Calculated properties

Q: What does r2SCAN meta-GGA give for SrNiRuB₂ (space group I-4m2)?
A: The modulus of elasticity in shear is 64.0 GPa, the Young modulus is 159 GPa, the Poisson's ratio is 0.24, the ρ is 5.94 g cm⁻³, the bulk modulus (K) is 94.8 GPa and the universal anisotropy index A^U is 1.4.

Task: estimate the r2SCAN meta-GGA result for Mg5Zn2In (space group I4/mcm).
Answer: principal EFG component Vzz at the Zn site -2.40 ×10²¹ V/m², ηQ(Zn) 0.46, absolute value of eQV_zz/h at the zinc nucleus 7.09 MHz, frequency of the uppermost Zn NQR line 2.05 MHz, principal EFG component Vzz at the In site 7.75 ×10²¹ V/m² and ηQ(In) 0.00